Computed values

| Crystal | Space group | System | Theory | Remark | Result |
|---|---|---|---|---|---|
| interstitial Fe in amorphous Al2O3 | - | charge -1 e, most stable site in each amorphous cell, cell-averaged | r2SCAN | this method missed its lab check; a learned potential made the glass | nearest-neighbour distance from Fe 1.99 angstrom |
| Ge | Fd-3m | Fe on Ge's site at the 90° Shockley partial, Burgers vector 1/6⟨112⟩, line along ⟨110⟩, glide plane (111), core structure: glide set, with the double-period reconstruction, one defect per 16.1 Å of line | r2SCAN | - | dNN(Fe) at the dislocation core, q = -1 2.29 angstrom; Löwdin charge on Fe at the dislocation core in charge state -1 0.83 e; Hirshfeld moment on the Fe atom at the dislocation core (q = -1) 2.81 Bohr magnetons; distance r from the core center, most stable site, charge state -1 0.4 angstrom; excess Voronoi volume of its most stable site in the clean dislocation core, for charge state -1 2.6 % |